DFT results

| Formula | Space group | Case | Method | Remark | Result |
|---|---|---|---|---|---|
| CdZn3Se2Te2 | Amm2 | neutral Cd vacancy, 32-atom cell | HSE06 | - | calculated widest gap in the density of states around E$_F$ 0.907 eV; calculated HOMO-LUMO energy gap ΔE$_{HL}$ 0.907 eV; total spin moment per cell 0.000 μB; largest on-site spin moment 0.000 μB |
| Pb$_3$Cd$_2$S$_5$ | C2/m, No. 12 | - | PBEsol | - | cell length a 6.997 Å; b-axis lattice constant 4.031 Å; c 16.60 Å |
| PdAu$_2$Sn$_6$ (100) surface | C2/m, No. 12 | 10.1 Å film | HSE06 | - | electron work function 4.43 eV |
| In$_3$Al$_2$N$_2$P$_3$ (010) surface | Imm2, No. 44 | 7.7 Å film | r²SCAN+rVV10 | - | valence band maximum below the vacuum level 4.96 eV |
| MnNi2Zn | I4/mmm | - | PBEsol | - | longitudinal sound velocity v$_l$ (polycrystalline) 5.593 km s⁻¹; transverse wave speed c$_T$ in a polycrystalline solid 2.890 km s⁻¹; Debye temperature from elastic constants 427.5 K |
| 2H-TaSe2 | P63/mmc | Zr substituting for Ta, 1 in 8 | TM | - | DOS within ~0.4 eV of E$_F$ 0.619 states/eV per atom |
| CaRhBi$_2$ (100) surface | P4/nmm, No. 129 | 6.8 Å film | HSE06 | - | electron work function 3.70 eV |
| Fr$_4$IrO$_4$ | C2/m, No. 12 | v$_\text{O}^{0}$ center, 36-atom cell | mBEEF | not the ground state | total spin moment per cell 10 μB; largest on-site spin moment 1.613 μB |
| PtGeTe | P2$_1$3, No. 198 | - | EV93 | - | calculated VBM–CBM gap 0.29 eV |
| Y$_2$ZrAs$_3$ (001) surface | I4/mmm, No. 139 | 16.8 Å film | PBEsol | - | DOS within ~0.2 eV of E$_F$ 0.350 states/eV per atom |
| Sn11Si | C2 | - | MACE-MPA-0 (machine-learned potential) | - | longitudinal sound velocity v$_l$ (polycrystalline) 2.675 km s⁻¹; transverse wave speed c$_T$ in a polycrystalline solid 1.324 km s⁻¹; Debye temperature from elastic constants 141.6 K |
| CsH$_2$N | P1, No. 1 | O$_\text{N}$ center, 1 in 8 | TASK | - | calculated widest gap in the density of states around E$_F$ 3.139 eV; calculated HOMO-LUMO energy gap ΔE$_{HL}$ 0.000 eV |
| ScVPd$_{14}$ | P4/mmm, No. 123 | - | r2SCAN | - | DOS within ~0.4 eV of E$_F$ 1.070 states/eV per atom; spin polarization ratio near the Fermi energy 16.94 %; largest on-site spin moment 1.704 μB |
| Rb₃MnH₅ | I4/mcm, tetragonal | - | PBEsol+DMFT | not the ground state | largest paramagnetic-state d-shell local moment at long times 4.718 μB; highest instantaneous on-site magnetic moment of the d electrons 4.749 μB |
| Be$_4$Sn$_4$P$_4$BiSb$_3$ | P1, No. 1 | - | HSE06 | - | ΔE$_f$ -0.11 eV/atom |
| NbW$_2$MoB$_4$ | Amm2, No. 38 | C$_\text{B}$ center (site 1 of 3), 1 in 12 | PBEsol | - | DOS within ~0.4 eV of E$_F$ 0.386 states/eV per atom |